Simulation summary

| Crystal | Space group | Method | Remark | Result |
|---|---|---|---|---|
| AlCdSSb | R3m, #160 | DFT (PBEsol) | - | shear modulus (Hill average) 23.55 GPa; Young's modulus (Hill average) 61.76 GPa; elastic constant C11 91.49 GPa; elastic constant C12 37.00 GPa; elastic constant C13 33.30 GPa |
| In3Al3Sb5As | P3m1 | DFT (PBEsol) | - | shear modulus (Hill average) 23.59 GPa; Young's modulus (Hill average) 61.03 GPa; elastic constant C11 83.24 GPa; elastic constant C12 37.13 GPa; elastic constant C13 25.74 GPa; elastic constant C33 99.92 GPa |
| AsCa2LiO | P4/mmm, #123 | PBEsol+D3 | - | shear modulus (Hill average) 57.73 GPa; Young's modulus (Hill average) 135.9 GPa; elastic constant C11 164.1 GPa; elastic constant C12 33.02 GPa; elastic constant C13 29.74 GPa |
| BHfInTi2 | P4/mmm, #123 | PET-OMat-S (machine-learned potential) | - | shear modulus (Hill average) 84.02 GPa; Young's modulus (Hill average) 204.9 GPa; elastic constant C11 255.2 GPa; elastic constant C12 61.13 GPa; elastic constant C13 45.50 GPa; elastic constant C33 281.3 GPa |
| AlCd3O6Sc | R3m, #160 | MACE-MPA-0 (machine-learned potential) | - | shear modulus (Hill average) 29.92 GPa; Young's modulus (Hill average) 83.12 GPa; elastic constant C11 163.8 GPa; elastic constant C12 92.91 GPa; elastic constant C13 96.02 GPa; elastic constant C33 248.7 GPa |
| AsBaBrSr | R3m, #160 | PET-OMAD-S (machine-learned potential) | - | shear modulus (Hill average) 11.67 GPa; Young's modulus (Hill average) 30.26 GPa; elastic constant C11 44.91 GPa; elastic constant C12 18.18 GPa; elastic constant C13 12.19 GPa; elastic constant C33 47.69 GPa |
| Al2CuTi | P4/mmm, #123 | EAM (force field) | doubtful: it relaxed to a cell whose proportions differ from the given one's by over 8% | shear modulus (Hill average) 35.57 GPa; Young's modulus (Hill average) 92.68 GPa; elastic constant C11 110.8 GPa; elastic constant C12 75.03 GPa; elastic constant C13 59.96 GPa; elastic constant C33 98.59 GPa |
| AgAlCoNi | Pmm2, #25 | EAM (force field) | - | shear modulus (Hill average) 33.89 GPa; Young's modulus (Hill average) 92.48 GPa; Poisson's ratio (Hill average) 0.364; longitudinal speed of sound in a polycrystal 4.628 km/s; transverse speed of sound in a polycrystal 2.138 km/s; elastic Debye temperature 296.6 K |
| CGe3HfPbSi2 | Cm, #8 | MACE-MPA-0 (machine-learned potential) | - | shear modulus (Hill average) 14.43 GPa; Young's modulus (Hill average) 39.62 GPa; Poisson's ratio (Hill average) 0.373; longitudinal speed of sound in a polycrystal 3.244 km/s; transverse speed of sound in a polycrystal 1.460 km/s; elastic Debye temperature 178.8 K |
| BiInTe2 | R-3m, #166 | rev-vdW-DF2 | - | shear modulus (Hill average) 20.78 GPa; Young's modulus (Hill average) 51.04 GPa; elastic constant C11 63.16 GPa; elastic constant C12 14.18 GPa; elastic constant C13 22.60 GPa; elastic constant C33 39.87 GPa |
| Al3GaN6Sc2 | P3m1, #156 | DFT (PBEsol) | - | shear modulus (Hill average) 161.2 GPa; Young's modulus (Hill average) 393.9 GPa; elastic constant C11 482.4 GPa; elastic constant C12 131.6 GPa; elastic constant C13 87.93 GPa |
| Ru5Si4Ta | P4/mmm, #123 | SevenNet-0 (machine-learned potential) | - | shear modulus (Hill average) 56.87 GPa; Young's modulus (Hill average) 159.5 GPa; elastic constant C11 346.6 GPa; elastic constant C12 216.0 GPa; elastic constant C13 241.5 GPa; elastic constant C33 351.5 GPa |
| V3ReW2P6 | P-31m | SevenNet-l3i5 (machine-learned potential) | - | shear modulus (Hill average) 86.35 GPa; Young's modulus (Hill average) 224.2 GPa; highest zone-centre vibration of the computed cell 410.4 cm⁻¹; energy of mixing from VWP2 and VReP2 in the P-3m1 structure 9.243 meV/atom; Poisson's ratio (Hill average) 0.298; longitudinal speed of sound in a polycrystal 5.767 km/s |
| AsMg2PSe6 | R3, #146 | rVV10 | - | shear modulus (Hill average) 16.64 GPa; Young's modulus (Hill average) 41.87 GPa; highest zone-centre vibration of the computed cell 404.2 cm⁻¹; energy of mixing from MgPSe3 and MgAsSe3 in the R-3 structure 3.661 meV/atom; Poisson's ratio (Hill average) 0.258 |
| AsKOSr2 | P4/mmm, #123 | SevenNet-l3i5+D3(BJ) (machine-learned potential) | - | shear modulus (Hill average) 27.16 GPa; Young's modulus (Hill average) 68.05 GPa; elastic constant C11 83.81 GPa; elastic constant C12 31.52 GPa; elastic constant C13 17.53 GPa; elastic constant C33 112.8 GPa |
| KORb | P4_2/mmc, #131 | PET-OMAD-S+D3(BJ) (machine-learned potential) | - | shear modulus (Hill average) 8.28 GPa; Young's modulus (Hill average) 22.83 GPa; elastic constant C11 44.24 GPa; elastic constant C12 33.77 GPa; elastic constant C13 14.15 GPa; elastic constant C33 69.59 GPa |